Within vdW-DF3-opt2, the Ir3PtGa4(110) surface in P4/mmm (10.3 Å film) is found to have a DOS within ~0.2 eV of EF of 0.358 states/eV per atom.
The (11-20) surface of La3BiS2 in P-3m1 (8.6 Å film) was studied in TASK, where its DOS within ~0.2 eV of EF equals 0.463 states/eV per atom.
Within rev-vdW-DF2, the YScInAl(110) surface in F-43m (10.0 Å film) is found to have a DOS within ~0.2 eV of EF of 0.714 states/eV per atom.
A (100) film of AgIn (about 13 Å thick (on the ordered crystal's own axes), with Al for the outermost In) was studied in PBEsol (remark: doubtful), where its DOS within ~0.2 eV of EF equals 0.301 states/eV per atom.
the Zr4CuC2N(11-20) surface in R-3m (8.2 Å film) was studied in PBEsol, where its DOS within ~0.2 eV of EF equals 0.470 states/eV per atom.
the PtPdSi4(11-20) surface in R-3m (4.1 Å film) was studied in MS-B86bl, where its DOS within ~0.2 eV of EF equals 0.319 states/eV per atom.
the FeRhNi2(100) surface in I4/mmm (8.9 Å film) was studied in HSE12s, where its DOS within ~0.2 eV of EF equals 0.275 states/eV per atom, its spin polarization around the Fermi energy equals -12.05 % and its largest on-site spin moment equals 3.676 μB.
Sr2Cu in I4/mcm was studied in mBEEF, where its DOS within ~0.2 eV of EF equals 0.773 states/eV per atom.
Within r2SCAN+SOC, the Ag2AlTe3(010) surface in Cc (6.6 Å film) is found to have a DOS within ~0.2 eV of EF of 0.671 states/eV per atom.
Within HSE06, the Ti4Co5Ag(110) surface in P4/mmm (4.2 Å film) is found to have a DOS within ~0.2 eV of EF of 0.644 states/eV per atom.
Within LDA, a (110) film of ordered SrMg0.5Zn0.5 (about 8 Å thick, with Tl for the outermost Mg) (remark: doubtful) is found to have a DOS within ~0.2 eV of EF of 0.953 states/eV per atom.
A sheet of TiAsS4 in P2/m (1 layer) was studied in TASK, where its DOS within ~0.2 eV of EF equals 0.307 states/eV per atom.
the Ta2Co3Si(10-10) surface in P6_3/mmc (4.2 Å film) was studied in r2SCAN+rVV10, where its DOS within ~0.2 eV of EF equals 1.181 states/eV per atom.
Within LDA, the FeN2(010) surface in Pnnm (6.8 Å film) is found to have a DOS within ~0.2 eV of EF of 0.889 states/eV per atom.
Within r²SCAN, the (11-20) surface of Mg2B in P-3m1 (6.3 Å film) is found to have a DOS within ~0.2 eV of EF of 0.356 states/eV per atom.
Within r²SCAN, the NbO(110) surface in Pm-3m (9.9 Å film) is found to have a DOS within ~0.2 eV of EF of 0.557 states/eV per atom.
Within HSE06, the (100) surface of Ta4AlGe in I422 (12.5 Å film) is found to have a DOS within ~0.2 eV of EF of 0.473 states/eV per atom.
the CaCo2BP(100) surface in I4mm (5.4 Å film) was studied in PBEsol, where its DOS within ~0.2 eV of EF equals 0.596 states/eV per atom.
HfTiMoCo in F-43m was studied in HSEsol, where its DOS within ~0.2 eV of EF equals 0.435 states/eV per atom and its mean Fermi velocity ⟨vF⟩ equals 5.798 10⁵ m/s.
the CoPd4Ni3(11-20) surface in P3m1 (6.6 Å film) was studied in HSE06, where its DOS within ~0.2 eV of EF equals 0.291 states/eV per atom, its spin polarization around the Fermi energy equals -40.74 % and its largest on-site spin moment equals 2.284 μB.
Within mBEEF, NiCu2 in P-3m1 is found to have a DOS within ~0.2 eV of EF of 0.570 states/eV per atom and a mean Fermi velocity ⟨vF⟩ of 5.010 10⁵ m/s.
Within optB88-vdW, the RuRh4Al5(110) surface in P4/mmm (4.2 Å film) is found to have a DOS within ~0.2 eV of EF of 0.720 states/eV per atom.
The (001) surface of ScAu3 in Pmmn (14.9 Å film) was studied in r²SCAN, where its DOS within ~0.2 eV of EF equals 0.432 states/eV per atom.
Within HSE06, the (001) surface of ScCo4Sn2Ge4 in I-42m (12.4 Å film) is found to have a DOS within ~0.2 eV of EF of 0.341 states/eV per atom.
Within LDA, Ba2CaNbO6 in C2/m is found to have a DOS within ~0.2 eV of EF of 0.924 states/eV per atom.
Within PBEsol, the Fe7Co2(10-10) surface in P-3m1 (13.7 Å film) (remark: doubtful) is found to have a DOS within ~0.2 eV of EF of 0.759 states/eV per atom and a spin polarization around the Fermi energy of -1.94 %.
Within PBEsol, NbNiGe in I4/mmm is found to have a DOS within ~0.2 eV of EF of 0.694 states/eV per atom, a Hill shear modulus of 98.78 GPa, an E_VRH of 255.1 GPa, an elastic tensor component C11 of 295.0 GPa, an elastic tensor component C12 of 162.9 GPa and an elastic tensor component C13 of 138.5 GPa.
Within LDA, the Hf2CuGa2(100) surface in P4/mbm (6.3 Å film) (remark: doubtful) is found to have a DOS within ~0.2 eV of EF of 0.870 states/eV per atom.
A (010) film of TiCoNi2Al2 (about 12 Å thick (on the ordered crystal's own axes), with Cu for the outermost Al) was studied in PBEsol, where its DOS within ~0.2 eV of EF equals 0.673 states/eV per atom.
The (010) surface of Pd5Au4Ag2 in P-1 (4.8 Å film) was studied in HSEsol (remark: doubtful), where its DOS within ~0.2 eV of EF equals 0.390 states/eV per atom.
Within HSE06, the Fe2IrAl3(110) surface in P4/mmm (8.2 Å film) is found to have a DOS within ~0.2 eV of EF of 0.146 states/eV per atom, a spin polarization around the Fermi energy of 29.79 % and a largest on-site spin moment of 2.999 μB.
the TiNi2Cu(110) surface in P4/mmm (10.7 Å film) was studied in LDA, where its DOS within ~0.2 eV of EF equals 0.483 states/eV per atom.